Calculated properties

With PET-OMat-S (machine-learned potential), we obtain for tetragonal CaY2Ru (P4/mmm) a Voigt–Reuss–Hill shear modulus of 21.64 GPa, a Hill Young's modulus E_H of 55.39 GPa, an elastic tensor component C11 of 112.8 GPa, an elastic tensor component C12 of 15.11 GPa, an elastic tensor component C13 of 24.10 GPa and an elastic tensor component C33 of 48.79 GPa.
With MACE-MPA-0 (machine-learned potential), we obtain for cubic LaAgZnIn (F-43m) a Voigt–Reuss–Hill shear modulus of 23.43 GPa, a Hill Young's modulus E_H of 61.98 GPa, an elastic tensor component C11 of 85.68 GPa, an elastic tensor component C12 of 44.61 GPa, an elastic tensor component C44 of 25.59 GPa and a ν_H of 0.323.
With DFT-r2SCAN, we obtain for rhombohedral scandium sesquisulfide (Sc2S3) (R-3c) a Voigt–Reuss–Hill shear modulus of 38.77 GPa, a Hill Young's modulus E_H of 101.4 GPa, an elastic tensor component C11 of 133.6 GPa, an elastic tensor component C12 of 66.22 GPa and an elastic tensor component C13 of 63.16 GPa.
Calculations on rhombohedral ordered Ga0.5Al0.5P0.75Sb0.25 (R3m) with PET-OMat-S (machine-learned potential) yield a Voigt–Reuss–Hill shear modulus of 37.53 GPa, a Hill Young's modulus E_H of 94.52 GPa, an elastic tensor component C11 of 114.9 GPa, an elastic tensor component C12 of 39.16 GPa, an elastic tensor component C13 of 35.26 GPa and an elastic tensor component C33 of 141.4 GPa.
Calculations on WMoRh2 (Cmmm) with PET-OMAD-S (machine-learned potential) yield a Voigt–Reuss–Hill shear modulus of 140.8 GPa, a Hill Young's modulus E_H of 359.2 GPa, a ν_H of 0.276, a longitudinal acoustic velocity (polycrystalline average) of 5.686 km/s, an aggregate shear-wave velocity V_S of 3.164 km/s and an elastic Debye temperature θ_D of 431.8 K.
Calculations on rhombohedral ordered Mg0.4Zn0.6S0.4Se0.6 (R3m) with PET-OMat-S (machine-learned potential) yield a Voigt–Reuss–Hill shear modulus of 23.23 GPa, a Hill Young's modulus E_H of 60.99 GPa, an elastic tensor component C11 of 91.18 GPa, an elastic tensor component C12 of 38.10 GPa, an elastic tensor component C13 of 32.64 GPa and an elastic tensor component C33 of 100.3 GPa.
Calculations on Ba3Mg2Cu2P4 (P-3m1) with PET-MAD-S 1.6 (machine-learned potential) yield a Voigt–Reuss–Hill shear modulus of 37.53 GPa, a Hill Young's modulus E_H of 92.08 GPa, an elastic tensor component C11 of 104.6 GPa, an elastic tensor component C12 of 30.55 GPa, an elastic tensor component C13 of 33.99 GPa and an elastic tensor component C33 of 99.21 GPa.
With SevenNet-l3i5 (machine-learned potential), we obtain for rhombohedral CsK2Al3Bi3H3 (R3) a Voigt–Reuss–Hill shear modulus of 7.31 GPa, a Hill Young's modulus E_H of 19.43 GPa, a max. Γ phonon freq. (computed cell) of 1262 cm⁻¹, a ΔH_mix relative to CsAlBiH (P3m1) and KAlBiH (P3m1) of 2.212 meV per atom, a ν_H of 0.329 and a longitudinal acoustic velocity (polycrystalline average) of 2.543 km/s.
With PET-OMAD-S (machine-learned potential), we obtain for HgCd2Sn2Te5 (Imm2) a Voigt–Reuss–Hill shear modulus of 19.14 GPa, a Hill Young's modulus E_H of 50.91 GPa, a ν_H of 0.330, a longitudinal acoustic velocity (polycrystalline average) of 3.152 km/s, an aggregate shear-wave velocity V_S of 1.587 km/s and an elastic Debye temperature θ_D of 173.6 K.
With PET-OMat-S (machine-learned potential), we obtain for orthorhombic Sc2NiAs (Amm2) a Voigt–Reuss–Hill shear modulus of 55.84 GPa, a Hill Young's modulus E_H of 141.8 GPa, a ν_H of 0.270, a longitudinal acoustic velocity (polycrystalline average) of 5.837 km/s, an aggregate shear-wave velocity V_S of 3.278 km/s and an elastic Debye temperature θ_D of 415.5 K.
With PET-OMAD-S (machine-learned potential), we obtain for rhombohedral Nb2VS3 (R32) a Voigt–Reuss–Hill shear modulus of 86.74 GPa, a Hill Young's modulus E_H of 222.6 GPa, a max. Γ phonon freq. (computed cell) of 396.0 cm⁻¹, a ΔH_mix relative to NbS (P-6m2) and VS (P-6m2) of 27.32 meV per atom, a ν_H of 0.283 and a longitudinal acoustic velocity (polycrystalline average) of 6.708 km/s.
With PET-OMAD-S (machine-learned potential), we obtain for cubic AgCuAl6 (Fm-3m) a Voigt–Reuss–Hill shear modulus of 35.03 GPa, a Hill Young's modulus E_H of 93.74 GPa, an elastic tensor component C11 of 147.2 GPa, an elastic tensor component C12 of 70.87 GPa, an elastic tensor component C44 of 33.08 GPa and a ν_H of 0.338.